{"compound": "Ge–Si bond oxidation in Ge(GeH3)(SiH3)(OH)-SiH3 (SiGe model cluster) by aqueous HO2⁻", "system": "3 further explicit waters, etchant at 1 mol/L, multistep oxidation", "method": "ωB97M-V/SMD//B3LYP-D4", "remark": "this method missed its lab check; the change with temperature is unreliable; ωB97M-V's barriers for Ge and SiGe are far above those from measured etch rates", "Gibbs free energy barrier at 80 °C (largest rise from the reactants or any preceding minimum) [kJ mol⁻¹]": 44.8, "log10 of the reaction rate per bond in 1/s from the Eyring equation at 80 °C with 1 M etchant": 6.2}
{"compound": "Li1 Ni2 P2", "space_group": "I4/mmm", "system": "r2SCAN structure", "method": "PBEsol + Boltzmann transport with a constant mean free path", "remark": "the same calculation in r2SCAN missed its lab check; a component's sign depends on the scattering that is assumed", "weak-field ordinary Hall coefficient at 295 K with the magnetic field along the a axis [×10⁻¹⁰ m³/C]": -1.90, "low-field ordinary Hall coefficient R_H at 295 K for B ∥ c [×10⁻¹⁰ m³/C]": 0.490, "ordinary R_H at 295 K (low-field limit, directional average, negative if electron-like) [×10⁻¹⁰ m³/C]": -1.10}
{"compound": "Si(100)-(2×1) passivated with one H per dimer atom (two per dimer)", "system": "etch step (*Si)2(*SiH)SiH + H2O(g) → (*Si)2(*SiH)Si(OH) + H2(g) (H2O replacing H), 1.18 nm² cell", "method": "HSE06-D3(BJ)//r2SCAN+rVV10", "remark": "not checked against measurements", "E_ads before reaction (negative = bound) [eV]": -0.22, "reaction energy from the separated reactants to the separated products [eV]": -0.46, "reaction energy from the separated reactants to the adsorbed products, before desorption [eV]": -0.56, "energy to desorb the gaseous product [eV]": 0.09}
{"compound": "SiF2N(CH3)2/NiSi(111) with mixed Ni/Si termination", "method": "rev-vdW-DF2", "nearest-neighbour N_ads–Si_surf distance [Å]": 1.96, "nearest-neighbour Si_ads–Ni_surf distance [Å]": 2.19, "shortest Si(adsorbate)–Si(surface) bond length [Å]": 2.74, "d(C–N) in the adsorbate [Å]": 1.49, "d(N–Si) in the adsorbate [Å]": 1.90, "d_max(Si-F) within the adsorbate [Å]": 1.62}
{"compound": "α-cristobalite SiO2(101) surface with 4.9 single silanol groups per nm²", "system": "band of the antisymmetric Si-O stretch of O bonded to C and Si (mixed with the skeletal bend at Si bonded to C and three O; one mode per cell) at the reacting site after the step O-H* + Si(nPr)(OMe)3 → O-Si(nPr)(OMe)2* + MeOH, 1.6 nm² cell", "method": "r2SCAN+rVV10", "remark": "not checked against measurements; the product may have lower forms", "integrated IR absorption intensity per cell, polarised along the surface normal [km/mol]": 0.6}
{"compound": "Al1 C1 Ta2", "space_group": "P63/mmc", "system": "hydrogen interstitial migration, no tunneling, in the fastest direction, within the (001) plane, under 1 bar of H2, as if the solution stayed dilute and no compound formed", "method": "RPBE + harmonic transition-state theory on rescaled r2SCAN geometries and vibrations", "remark": "not checked against measurements", "common logarithm of the permeability coefficient in atoms per metre per second at 100 °C": 5.7, "common logarithm of the permeability coefficient in atoms per metre per second at 400 °C": 11.6, "common logarithm of the permeability coefficient in atoms per metre per second at 800 °C": 14.4}
{"compound": "gas-phase dissociative ionization e⁻ + GeCl4(NMe3) → GeCl3(NMe3)⁺ + Cl + 2 e⁻", "method": "B2GP-PLYP-D3(BJ)//ωB97X-D3(BJ)", "remark": "not checked against measurements", "E_th (thermochemical, 0 K) [eV]": 9.02}
{"compound": "bare W(110)", "system": "ordered monolayer of the carboxylic acid C7H6O2 (R-COOH → RCOO* + ½ H2, R = phenyl), 3.54 molecules per nm², 1 per cell", "method": "optB88-vdW on rev-vdW-DF2 geometries", "remark": "not checked against measurements; a carboxylate has bent over, and binds through its carbon too", "ΔE_rxn per molecule (vs uncoated surface + gas, negative if favourable) [eV]": -2.69}